Ga$_2$Al$_2$AsBi$_3$ [P3m1, trigonal], in the unit cell of Ga$_2$Al$_2$AsSb$_3$ by optPBE-vdW => near-Fermi-level density of states (DOS, window half-width ≈ 0.2 eV) 0.079 states/eV per atom